NiSbSe4 (No. 10), (001) biaxial strain, ε = +0.75% | DFT (PBEsol) | distance from nickel to the furthest atom in its first coordination sphere 2.471 Å | out-of-plane strain normal to (001) -0.651 %
BaZrS3 (P63/mmc) | DFT (PBE) | V/N 25.9 Å³/atom